DFT results

Calculations on Ba3Bi2S7 (C2/m) with r²SCAN+rVV10 yield a rigidity modulus of 20.2 GPa, an E-modulus of 51.1 GPa, a Poisson's ratio σ of 0.26, a mass density of 5.05 g/cm^3, a hydrostatic bulk modulus of 36.0 GPa and a universal elastic anisotropy (AU) of 0.35.